rMS-RPBEl run on Pt5GaP (space group P4/mmm), -3% uniaxial deformation along [110] finished: cell volume per atom = 14.7 Å³/atom
PBEsol run on NiCoGe2Si2 (space group R3m) finished: cell volume per atom = 13.7 Å³/atom
PBEsol run on CaAgN (space group P42/mmc) finished: cell volume per atom = 17.0 Å³/atom
HSE12s run on LiScAuAl (space group F-43m) finished: cell volume per atom = 16.4 Å³/atom